First-principles data

We ran optB88-vdW//r2SCAN+rVV10 on the reaction O-H* + HfCp(NMe2)3 → O-Hf(C5H5)(NMe2)2* + HNMe2 (HfCp(NMe2)3 = (cyclopentadienyl)tris(dimethylamido)hafnium) at a full inhibitor layer of acetic acid (bound by AcOH + OH* → C2H3O2* + H2O; 3.4 per nm²), less one molecule per cell, on a-SiO2 slab with 4.1 surface OH per nm² (1.45 nm² cell) (remark: not checked against measurements; from a constrained structure, not a true saddle; one patch of a glass that a learned potential made; the slab has a lower form) and found that its transition-state energy (relative to the separated reactants) is -0.77 eV, its activation barrier (from the adsorbed state) is 0.44 eV and its shift of the transition-state energy by the inhibitor (inhibited less uninhibited surface, each at its best site) is 1.13 eV. We ran r2SCAN+rVV10 on the reaction Ru(C6H6)(chd) → Ru(chd)* + C6H6* (Ru(C6H6)(chd) = (benzene)(1,3-cyclohexadiene)ruthenium) at a full inhibitor layer of acetylacetone (enol) (bound by Hacac → C5H7O2* + ½ H2; 2.5 per nm²) on bare Ru(0001) (1.57 nm² cell) (remark: not checked against measurements; from a constrained structure, not a true saddle; the inhibitors move aside, over an unknown barrier; the true top may be higher) and found that its transition-state energy (relative to the separated reactants) is 1.67 eV, its activation barrier (from the adsorbed state) is 2.56 eV and its shift of the transition-state energy by the inhibitor (inhibited less uninhibited surface, each at its best site) is 4.77 eV.